DFT results

Calculations on cubic AgCd<sub>7</sub> [Fm-3m, cubic] with SCAN (remark: doubtful: it includes the strain energy of another functional's geometry) yield a ΔE<sub>mix</sub> vs. Fm-3m Cd and Fm-3m Ag of -12.37 meV/atom.